DFT results

formula & system & method & remark & ΔE$_{TS}$ relative to the clean surface (gas-phase reference for both) [eV] \\
\hline
the reaction NH3* → NH2* + H* on Ru(0001) precovered with 3.1 Me-amd per nm² & 1.59 nm² cell, Me-amd: N,N'-dimethylacetamidinate & optB88-vdW//rev-vdW-DF2 & the same calculation in rev-vdW-DF2 missed its lab check on clean surfaces' barriers; the clean surface's cell may differ in width & 0.56 \\
reaction Mo((CH3)3CN)2(N(CH3)2)2* → Mo(CH3C(CH2)(CH3)N)((CH3)3CN)(N(CH3)2)2* + H* on Mo(321) precovered with 3.0 N(CH3)2 per nm² & simulation cell of 1.67 nm² in the surface plane & RPBE//rev-vdW-DF2 & it binds differently on the clean surface & 6.53 \\
the reaction (CH3)2NNH2* → CH3N(CH2)NH2* + H* on Ir(111) precovered with 2.5 Me-amd per nm² & 1.61 nm² cell, Me-amd: N,N'-dimethylacetamidinate & r2SCAN+rVV10//rev-vdW-DF2 & the same calculation in rev-vdW-DF2 missed its lab check on clean surfaces' barriers; the clean surface's cell may differ in width & 0.84 \\
the reaction (CH3)2NNH2* → CH3N(CH2)NH2* + H* on Rh(111) precovered with 9.9 CO per nm² & 1.01 nm² cell & RPBE//rev-vdW-DF2 & the layer rearranges into a higher form than its reference, and a lower one may exist & 0.97 \\